Simulation summary

Sc5AlN6 (space group Pmmm) | SevenNet-0 (machine-learned potential) (remark: without LO-TO splitting) | highest optical phonon frequency at Γ: 691 cm⁻¹
YZnAsO (space group R-3m) | MACE-MPA-0 (machine-learned potential) (remark: without LO-TO splitting) | highest optical phonon frequency at Γ: 399 cm⁻¹